{"compound": "rhombohedral potassium yttrium zirconium selenide K₆YZr₄Se₁₀", "space_group": "R3m, no. 160", "method": "r²SCAN+rVV10", "crystal density [g/cm3]": 4.28, "energy above the convex hull of competing phases [meV per atom]": 70, "cohesive energy per atom [eV atom⁻¹]": 4.47, "N(EF) [per eV per atom]": 0.48}
{"compound": "tetragonal zinc platinum oxide Zn₂₆PtO₂₇", "space_group": "I4/mmm, no. 139", "method": "r²SCANh", "crystal density [g/cm3]": 7.32, "energy above the convex hull of competing phases [meV per atom]": 137}
{"compound": "cubic rhodium silver mercury germanide RhAgHgGe", "space_group": "F4̄3m, no. 216", "method": "r²SCAN+rVV10", "crystal density [g/cm3]": 12.06, "energy above the convex hull of competing phases [meV per atom]": 419, "cohesive energy per atom [eV atom⁻¹]": 3.32, "N(EF) [per eV per atom]": 0.41}
{"compound": "orthorhombic scandium tin oxide Sc₂SnO", "space_group": "Pnma, no. 62", "method": "DFT-r2SCAN", "crystal density [g/cm3]": 4.79, "energy above the convex hull of competing phases [meV per atom]": 94, "cohesive energy per atom [eV atom⁻¹]": 5.48, "N(EF) [per eV per atom]": 0.30}